First-principles data

When single Ru atom on freestanding 1T-HfS2 monolayer with two S vacancies at nearest sites on opposite faces is calculated with HSE06+rVV10 on r2SCAN+rVV10 geometries (remark: not checked against measurements; leaving the opening costs more), the trans-sheet penetration energy barrier measured from the as-landed position is 1.74 eV.